First-principles data

Crystal  Space group  System  Theory  Remark  ΔH_f [eV per atom]
CsBrCl6  C2/m  -  PBEsol  -  -0.6
Zn6Ca2SiGe  Amm2  -  r2SCAN-L  doubtful: it includes the strain energy of another functional's geometry  -0.3
Ir5Al  P4/mmm  -  r2SCAN  -  0.1
defect chalcopyrite In2HgTe4  I-4  -  WC  doubtful: it includes the strain energy of another functional's geometry  -0.2
InHfTi  P4/nmm  -  SG4  -  0.0
HfPd6Sn  P4/mmm  -  r2SCAN  -  -0.7
Y2NiIn  P21/m  -  OFR2  doubtful: it includes the strain energy of another functional's geometry  -0.4
In2YbO4  C2/m  -  r2SCAN  -  -2.3
Mn6CrV5  Immm  -  LDA  doubtful: it includes the strain energy of another functional's geometry  -0.3
Sc2CI2  R-3m  R-3m symmetry prior to optimization  LDA  -  -1.3
SnTi2  P63/mmc  -  RPA@r2SCAN  doubtful: it includes the strain energy of another functional's geometry  -0.4
Be2Cd2SSe3  P3m1  -  WC  -  -0.6